First-principles data

MgFePO5 [P1] | HSE06 hybrid DFT | calculated widest DOS gap near the Fermi level E_F: 3.411 eV | calculated occupied-unoccupied gap: 3.411 eV | largest atomic spin magnetic moment: 4.191 μ_B